FeB-type HfB (Pnma), no spin; r2SCAN; density: 12.17 g/cm³; cohesive energy: 7.07 eV/atom; states at Fermi level: 0.371 per eV per atom [experiment: HfB (orthorhombic, Pnma): density 12.19 g/cm³ (theoretical density)]